Computed values

C6H6 adsorbed on the Rh (211) facet by optB88-vdW//rev-vdW-DF2 (remark: the same calculation in rev-vdW-DF2 missed its lab check on binding energies) → ΔG_ads (harmonic approximation, 200 °C, 10 Pa) -1.13 eV, ΔG_ads (harmonic approximation, 300 °C, 10 Pa) -0.86 eV, ΔG_ads (harmonic approximation, 400 °C, 10 Pa) -0.60 eV
amorphous Ga-Zn oxide (Ga:Zn = 5:1), Ga atom (bonded to 4 O at 1.81 to 1.96 Å), defect-free, quenched sample 1 by LAK on r2SCAN geometries (remark: such values missed their lab check; a learned potential made the glass) → C_Q(⁷¹Ga) 17.1 MHz
non-resonant production of the fragment ion pair Sb⁻ + SiH3⁺ by electron impact on gaseous Sb(SiH3) by PBE0-D3(BJ)//ωB97X-D3(BJ) (remark: not checked against measurements) → thermodynamic threshold (T = 0 K) 9.40 eV
the reaction CN* → C* + N* on Ni/Si-terminated NiSi(010) (axes b < a < c) by r2SCAN+rVV10//rev-vdW-DF2 (remark: the same calculation in rev-vdW-DF2 missed its lab check) → activation barrier relative to the adsorbed reactant 1.96 eV
substitutional Cl at the O site in a-InGaZnO with In:Ga:Zn = 5:1:6, average over sites by HSE06 (relaxed in HSE06) (remark: a learned potential made the glass; not checked against measurements; some sites trap no further electrons; some of its traps are shallow in r2SCAN, and may ionise in a larger cell) → E_c − ε(1-/1+) -0.90 eV
thermal ALD of RhSi on Si-terminated MnP-type RhSi(011) (axes b < a < c) from Rh(acac)(CO)2, then SiH2I2, doses: 10 Pa for 2 s then 100 Pa for 10 s, with 5 s purges, acac: acetylacetonate by a mean-field microkinetic model on optB88-vdW//rev-vdW-DF2 (worse than guessing on published processes) (remark: this model missed its lab check; growth from the precursor alone may be false; the precursor already loosens a ligand as it lands; the model has no sink for the precursor's carbon, so any that stays limits growth; some by-products' volatility is assumed; no growth of RhSi, with solid SiO2 favoured; that may be false, as this functional puts deposition too far uphill) → net Rh gain per ALD cycle at a substrate temperature of 300 °C 0.00 atoms/nm², net Si gain per ALD cycle at a substrate temperature of 300 °C 0.00 atoms/nm²
trigonal diniobium nitride (Nb2N) [P-31m], silver diffusing by the vacancy mechanism, substitutional on the Nb site, paired with V_Nb by optB86b-vdW on r2SCAN geometries (remark: the same calculation in r2SCAN missed its lab check) → activation energy for diffusion with a frozen-in vacancy concentration 2.95 eV
monoclinic hafnia, carbon replacing oxygen next to an oxygen-site vacancy (C_O–V_O), charge -1, spin 1/2, on the O site with 4 Hf at a mean 2.20 Å and the O site with 3 Hf at a mean 2.08 Å, about C1 symmetry, nucleus: Hf with 7 O at 2.05 to 2.26 Å, 3.37 Å from the atom with the most spin by PBEsol on HSE06 geometries (remark: hardly checked against measurements for such a metal; the orbital term is left out, and may be large; the isotropic part lacks core polarization) → ¹⁷⁷Hf isotropic hyperfine parameter a_iso 21.1 MHz, dipolar ¹⁷⁷Hf hyperfine coupling constant T (A∥ = a_iso + 2T) 0.45 MHz
reaction ZrCl2Br(g) → ZrClBr(g) + Cl(g) by r2SCAN-D4//ωB97X-D3(BJ) (remark: not checked against measurements) → BDE(0 K) 5.28 eV
gaseous IrI, name: iridium monoiodide by r2SCAN-D4//ωB97X-D3(BJ) (remark: not checked against measurements; includes a large, rough spin-orbit shift; probably a little low, as the bonds to iodine come out too short) → vertical EA 1.72 eV
α-Si3N4 [P31c], Er on Si's site, on the 6c site with 4 N neighbours at a mean 1.74 Å, with the pure elements as reservoirs by HSE06 (remark: the guest's 4f shell is frozen; not checked against measurements) → defect formation energy E^f for a mid-gap Fermi level 1.41 eV, equilibrium charge state for a mid-gap Fermi level -1 e, defect formation energy ΔH_D,q (q = +1, E_F = E_V) 1.33 eV, defect formation energy ΔH_D,q (q = -1, E_F = E_V) 4.47 eV
gadolinium and niobium co-doped tetragonal-phase ZrO2 (P42/nmc), at 3.12% and 3.12% of cation sites, respectively, zero stress, one Zr30GdNbO64 special quasirandom structure (SQS) by HSE06 (remark: not checked against measurements) → shortest pseudocubic lattice parameter 5.082 angstrom, intermediate-length cell edge in the pseudocubic setting 5.086 angstrom, largest pseudocubic lattice parameter 5.214 angstrom